monoclinic HfO2, point defect Be_Hf, q = -2, Be relaxed into a vacancy–Be_i-like complex, phonon–electron scattering omitted, n_def = 1 × 10^20 cm^-3, directional avg. by HSE06 (partly with r2SCAN force constants) + T-matrix and Boltzmann transport (remark: the same calculation in r2SCAN missed its lab check on dopants that give free carriers; the host's anharmonic force constants fit less well than usual) → lattice thermal conductivity at 300 K (with only the defect's mass change) 12.2 W/(m K)
the coincidence interface of Ir(111) with Ti(0001), matched at 16:13 surface cells, rotated by 13.9°, Ti strained by 2.7% and 2.7% by RPBE (remark: the same calculation in r2SCAN missed its lab check; an idealized interface; the interface's composition is only metastable) → work of adhesion 4.88 J/m²
Ta(110)-supported In4 cluster, without surface reaction by RPBE (remark: the same calculation in r2SCAN+rVV10 missed its lab check) → energy of the heaped or upright form less the flat-lying form 0.43 eV
gaseous Mo(EtCp)(NO), name: (ethylcyclopentadienyl)(nitrosyl)molybdenum by ωB97M-V//ωB97X-D3(BJ) → Mo 5s share of the extra electron's orbital in the relaxed anion 36 %, Mo 4d share of the extra electron's orbital in the relaxed anion 29 %, C 2p share of the extra electron's orbital in the relaxed anion 10 %, O 2p share of the extra electron's orbital in the relaxed anion 10 %, N 2p share of the extra electron's orbital in the relaxed anion 8 %, share of the extra electron's orbital in the relaxed anion that lies outside the free atoms' occupied shells 6 %
missing O atom with S added, near the boundary of amorphous SiO2 on amorphous InGaZnO4 (model 2), 3.2 Å from interface 1 on the amorphous InGaZnO4 side by HSE (remark: one site in one model; a nearby site is lower; a lower state of another sort isn't counted; a lower structure may be missing; not checked against measurements) → passivation reaction energy (negative if exothermic) exchanging atoms with orthorhombic S8 (Fermi level at mid-gap of amorphous InGaZnO4) -0.14 eV, passivation reaction energy (negative if exothermic) from H2S, releasing H2 (Fermi level at mid-gap of amorphous InGaZnO4) 0.28 eV
an isolated pair of neutral Ga and Sb atoms, lowest electronic state found, relative to the separate atoms by scalar-relativistic PBE0 (remark: not checked against measurements) → interaction energy (1.3 Å apart) 43.08 eV, interaction energy (1.4 Å apart) 27.72 eV, interaction energy (1.5 Å apart) 17.70 eV, interaction energy (1.6 Å apart) 11.07 eV, interaction energy (1.8 Å apart) 3.706 eV, interaction energy (2 Å apart) 0.577 eV
the Σ25 (534)[11-2] symmetric tilt grain boundary in bcc Mo by r²SCAN (remark: this method missed its lab check) → grain boundary energy 1.945 J/m², excess volume per area 0.21 Å
amorphous SiO2 with 4.1 OH per 100 Å² of surface, reaction [C4H7O2]* + HfCl4 → Cl* + [C4H7O2]HfCl3 at a full inhibitor layer of butanoic acid (bound by nPrCOOH + OH* → C4H7O2* + H2O; 3.4 per nm²), less one molecule per cell,, supercell area of 1.45 nm² by rev-vdW-DF2//r2SCAN+rVV10 (remark: not checked against measurements; one patch of a glass that a learned potential made; the separated products may be too high; the slab has a lower form) → reaction energy (from the separated reactants to the separated products) 0.54 eV
polar orthorhombic (space group No. 29) ZrO2 with Al on 6.25% of cation sites, compensating V_O on 1.56% and uncompensated V_O on 3.12% of O sites, fully relaxed Zr30Al2O61 supercell, one special quasi-random structure by HSE (remark: not checked against measurements) → mean static permittivity (at fixed strain) 25.0, mean optical permittivity 4.94, static permittivity along the long axis a (at fixed strain) 20.8, static permittivity along b (at fixed strain) 26.8, static permittivity along the polar axis c (at fixed strain) 27.5
bare, unpassivated amorphous InGaZnO4, surface Zn atom (bonded to 3 O, and to Cl of the adsorbate; 0.8 Å below the adsorbate-free surface's top heavy atom; one of 2 alike) beside reacted Cl2 (split into Cl (on Zn) and Cl (on O and Zn)), adsorbed at a surface density of 0.86 × 10¹⁴ per cm² by HSE06 ΔSCF on r2SCAN+rVV10 geometries (remark: its lab check passed, but had no case like this; one small patch, and a learned potential made the glass; its calibration, in a metal, may not carry over; other products may be lower) → core-level Zn 2p3/2 binding energy (from the vacuum level of the adsorbate-free surface, calibrated to one measured line) 1028.14 eV
amorphous HfO2 on amorphous InGaZnO4, O atom (bonded to 1 Zn at 1.92 Å and 2 In at 2.06 to 2.10 Å; 3.2 Å from the defect's centre; 4.6 Å into the amorphous InGaZnO4 from the interface) at an O vacancy (charge 0; 5.2 Å into the amorphous InGaZnO4 from the interface) in a stack by HSE (remark: one small model of the interface) → intrinsic-atomic-orbital (IAO) charge of O (ground state) -0.99 e
β-Si3N4 (P63/m), interstitial Fe, net spin 2 μB at charge 0 and 3 μB at charge -1, in a metastable form at charge 0 by r²SCAN (remark: a lower electronic state was found; such barriers missed their lab check, and real ones can be far lower) → Marcus capture barrier (electron capture at charge 0) 1.16 eV, Marcus capture barrier (hole capture at charge -1) 0.52 eV